Calculations on a Ga atom (bonded to 6 O; 3.90 Å from the defect) at an O vacancy holding one H (charge -1; as H on metal; the missing O was bonded to 1 In, 1 Ga and 1 Zn; nearest metals In at 1.5 Å, Ga at 1.6 Å, Ga at 2.6 Å, Ga at 3.5 Å and Ga at 3.6 Å) in amorphous InGaZnO4 with DFT (r2SCAN) (remark: such values missed their lab check; a learned potential made the glass; the structure isn't a minimum in HSE06; metals trap two of the electrons, and in HSE06 such forms are almost never as stable as charge +1) yield a ⁷¹Ga quadrupole coupling C_Q (eQV_zz/h) of 11.7 MHz and an asymmetry parameter of the nuclear quadrupole interaction of 0.58.